Computed values

At the r²SCAN+rVV10 level, the reaction AsH3(g) → AsH2* + H* (dissociative adsorption; AsH2 goes to the In atom and H to the P atom) at two bonded surface atoms (bare In and bare P) on InP (111)A (clean, 2x2 reconstruction) (A = 1.80 nm² per surface cell) shows a q$_{B}$(reacting In, TS) of 0.88 e, a q$_{B}$(reacting P, TS) of -0.73 e, a q$_{B}$(reacting As, TS) of 0.29 e and a q$_{B}$(reacting H, TS) of 0.02 e.
At the r²SCAN+rVV10 level, the reaction CH3* + H* → CH4(g) (recombinative desorption) at an adatom and the nearest rest atom (N-CH3 and In-H) on otherwise H-terminated InN(0001)-(2×2) with N adatoms (A = 1.30 nm² per surface cell) shows a q$_{B}$(reacting In, TS) of 1.43 e, a q$_{B}$(reacting N, TS) of -1.23 e, a q$_{B}$(reacting H, TS) of -0.30 e and a q$_{B}$(reacting C, TS) of 0.03 e.